Within DD-PBE0 on HSE06 geometries, Mo at the Al position in AlN (charge -1, spin 2, about C1 symmetry, nucleus: N with 3 Al at 1.82 to 1.84 Å and 1 Mo at 2.18 Å, 2.18 Å from the atom with the most spin) (remark: the sign means little, as η is near 1) is found to have a quadrupole coupling eQVzz/h of ¹⁴N of 0.32 MHz.